compound & space group & method & result \\
\hline
ZnNiZrO5 & P-1 & r2SCAN+U & density 5.94 g/cm³; energy above competing phases 86 meV/atom \\
CrMo2BO6 & Pnma & r2SCAN+U & largest atomic moment 2.35 μB; magnetisation 0.00 T; lead of parallel spins over the best other order -118 meV per magnetic atom \\
CuAuCdO & Pc & r²SCAN & formation energy -0.63 eV per atom \\
CuMoAsS & R3m & r2SCAN+rVV10 & net magnetic moment 0.00 μB per atom \\